Simulation summary

ordered Hf2.5Zr0.5C2N [C2/m, no. 12]; r2SCAN meta-GGA; mean distance from Zr to its 6 nearest neighbours: 2.349 Å; mean distance from Hf to its 6 nearest neighbours: 2.298 Å
HfZr2TiO8 [Imm2]; DFT (PBEsol); mean distance from Zr to its 6 nearest neighbours: 2.092 Å
ZrTi2Ni4Si4 [Immm, no. 71]; r2SCAN meta-GGA; mean distance from Zr to its 6 nearest neighbours: 2.715 Å
Hf3ZrTaS6Se4 [Cm, no. 8]; r2SCAN+D3(BJ); mean distance from Zr to its 6 nearest neighbours: 2.619 Å; mean distance from Ta to its 6 nearest neighbours: 2.543 Å
Mn2Hf2ZrS8 [C2, no. 5]; HSE06 hybrid DFT; mean distance from Zr to its 6 nearest neighbours: 2.560 Å; mean distance from Hf to its 6 nearest neighbours: 2.534 Å
TiZr2TaSe8 [P2/m]; r2SCAN+D3(BJ); mean distance from Zr to its 6 nearest neighbours: 2.663 Å
ZrCl2Br2 [P2/c, no. 13]; r2SCAN+D3(BJ); mean distance from Zr to its 6 nearest neighbours: 2.548 Å